Simulation summary

According to DFT (r2SCAN), MoVP₂I₂ [P-6m2, no. 187] (at 0.5 GPa) has a density of states within about 0.2 eV of the Fermi energy of 0.426 states/eV per atom, a spin polarisation near the Fermi level of 96.96 % and a maximum site-projected spin moment of 1.671 μB.
At the DFT (LDA) level, CoNiGe₂ [Pmc2₁, no. 26] (lattice parameters set to PdNiGe₂ values) shows an average nearest-neighbour interatomic distance of 2.354 Å and a mean bond length between the Co site and its 10 nearest neighbours of 2.597 Å.
According to DFT (PBEsol), CaTi₂ZrO₆ [Fm-3m, no. 225] has a density of states within about 0.2 eV of the Fermi energy of 0.526 states/eV per atom.
According to DFT (PBEsol), RbAlO2 [Fd-3m] (+1.6% biaxial strain in the (111) plane, other dimensions held) (remark: doubtful) has a hole conductivity effective mass (directional harmonic mean) of 1.502 m₀.
At the optB88-vdW level, Ba₂ZrTiO₆ [P4/mmm, no. 123] (uniaxially strained by -1.5% along [110]) shows an electron effective mass of 0.68 m₀.
According to DFT (PBE), ScGa2AlN4 [Cmm2] has a hole conductivity effective mass (directional harmonic mean) of 0.447 m₀ and an energy relative to the P4mm ordering of -13.33 meV/atom.
At the GFN1-xTB (tight binding) level, hcp Ag [P63/mmc] (remark: without LO-TO splitting) shows a highest optical phonon frequency at Γ of 163 cm-1.
At the SevenNet-0 (machine-learned potential) level, LaScO₃ (lanthanum scandium oxide) [P3m1, no. 156] (remark: doubtful: the cell is unstable against strain in DFT) shows an elastic stiffness constant C11 of 148.1 GPa, an elastic stiffness constant C12 of 146.8 GPa, an elastic stiffness constant C13 of 52.14 GPa, an elastic stiffness constant C33 of 96.04 GPa and an elastic stiffness constant C44 of 42.04 GPa.
At the B3PW91 level, Ge2TeSe [Pmc21] (-1.2% uniaxial strain along [100]) shows a computed Eg^dir of 1.318 eV.
At the DFT (PBEsol) level, VFeSi [F-43m, no. 216] (remark: without LO-TO splitting) shows a highest optical phonon frequency at Γ of 344 cm-1.
At the CHGNet 0.3.0 (machine-learned potential) level, LaSb₂AlO₆ [R3, no. 146] (at 7.5 GPa) shows a V/N of 13.1 A^3/atom.
At the r2SCAN+D3(BJ) level, TaWAs2Cl2 [P-6m2] shows a V/N of 18.9 A^3/atom.
According to MACE-MPA-0+D3(BJ) (machine-learned potential), Mg₂TiGeO₆ [R3, no. 146] has a V/N of 10.1 A^3/atom.
At the HSE06@PBE level, MgHgSe₂ [R3m, no. 160] (-1% (10-10) biaxial strain) shows a computed Eg^dir of 1.120 eV.
At the MACE-MPA-0 (machine-learned potential) level, Na₆SiSe [P-6m2, no. 187] (remark: without LO-TO splitting) shows a highest optical phonon frequency at Γ of 244 cm-1.
According to MACE-MPA-0 (machine-learned potential), HfZrO₄ (hafnium zirconate) [I4₁/a, no. 88] has an E − E(Pc) of 41.76 meV/atom.